InGaAl4P6 (space group Cm, #8); GFN1-xTB (tight binding); bulk elastic modulus: 70 GPa